one Ag adatom on the clean monoclinic ZrO2(-111) surface | transition-state theory on r²SCAN+rVV10 (remark: this method missed its lab check on barriers) | per-path rate constant for hopping in the lowest-barrier direction at 25 °C: 1.3e+07 s⁻¹ | per-path rate constant for hopping in the lowest-barrier direction at 100 °C: 1.6e+08 s⁻¹ | per-path rate constant for hopping in the lowest-barrier direction at 250 °C: 2.8e+09 s⁻¹ | per-path rate constant for hopping in the lowest-barrier direction at 400 °C: 1.3e+10 s⁻¹